Simulation summary

crystal  system  method  remark  harmonic wavenumber [cm-1]  anharmonic wavenumber (Morse estimate) [cm-1]  harmonic wavenumber with D in place of H [cm-1]
α-cristobalite SiO₂(101) surface with 4.9 single silanol groups per nm²  band of the O-H stretch of OH bonded to Hf and Si (one mode per cell) at the reacting site after the step O-HfCl(OH)2* + H2O → O-Hf(OH)3* + HCl (earlier: HfCl4 binds at O-H and loses Cl as HCl, then H2O replaces the grafted group's Cl with OH, releasing HCl (twice)), 1.6 nm² cell  r2SCAN+rVV10  such values missed their lab check in r2SCAN+rVV10; the product may have lower forms  3692  3501  2688